r2SCAN+rVV10 gives EtSH adsorbed on amorphous HfO2 with 6.7 F per nm² (molecular adsorption, coverage 0.84 nm⁻²) (remark: one small patch, and a learned potential made the glass; the surface is metastable, as it has a lower form) a shortest adsorbate–surface S–Hf distance of 2.77 angstrom and a largest change in S-C bond length on adsorption of 0.014 angstrom.